Compound; Symmetry; System; Functional; Remark; Result
corundum (alumina); -; point defect Ptᵢ, total spin moment of 1 μB in the +3 charge state and 0 μB in the +2 charge state; HISS; "the same atoms are lower as another defect; such values missed their lab check"; "vertical emission energy if radiative (electron capture at charge +3) 4.29 eV; vertical photoionization energy (electron release from charge +2) 7.73 eV; vertical emission energy if radiative (hole capture at charge +2) 1.71 eV; vertical photoionization energy (hole release from charge +3) 5.15 eV"
monoclinic hafnium oxide; No. 14; Sn_Hf–Liᵢ complex, μ_tot(q = 0) = 1 μB, μ_tot(q = -1) = 0 μB, q = 0 in a metastable atomic configuration; HISS; "one charge is never the lowest (negative U); the host also self-traps holes; such values missed their lab check"; "vertical emission energy if radiative (hole capture at charge -1) 3.42 eV; vertical photoionization energy (hole release from charge 0) 5.96 eV"